{"formula": "interstitial H at the Σ3 (112)[1-10] symmetric tilt grain boundary in L12 Al3Sc", "case": "most stable site, one solute atom per 1.64 nm²", "xc": "r²SCAN", "minimum H-Al distance from the solute [Å]": 1.85, "minimum H-Sc distance from the solute [Å]": 1.94, "QTAIM charge of the H solute [e]": -0.89, "Voronoi volume of the H solute [Å^3]": 11.1}